DFT results

formula, space group, case, method, remark, result
rhombohedral Sr2ScBiO6, R-3, -, r²SCAN, without LO-TO splitting, highest phonon wavenumber at q = 0 (without LO–TO splitting) 714 cm⁻¹
trigonal SeAsPO6F2, P3, -, r²SCAN+D3(BJ), -, frequency of the highest optical mode at Γ in the computed cell 1018 cm⁻¹; energy relative to the composition-weighted average of SeP2O6F2 and SeAs2O6F2 in their P-3 forms 1.173 meV/atom
rhombohedral Rb2InBiI6, R-3, -1.2% (11-20) biaxial strain, HSE06, -, calculated band gap 1.07 eV
trigonal Zn3LaAl8, P3m1, -, LDA, doubtful: it includes the strain energy of another functional's geometry, enthalpy of formation 0.05 eV atom⁻¹
trigonal CaBi2O6, P-31m, -, DSH, -, calculated band gap 3.97 eV
tetragonal LaIrGe2Sn, I4mm, -, HSE06, -, lowest optical phonon frequency at Γ (imaginary shown as negative) 77.60 cm⁻¹
tetragonal CdGa2SnAs4, I-42m, -, GGA-PBEsol, -, mean atomic volume 25.2 Å³ per atom
tetragonal PbSi5C6, P-4m2, -, r²SCAN, without LO-TO splitting, highest phonon wavenumber at q = 0 (without LO–TO splitting) 897 cm⁻¹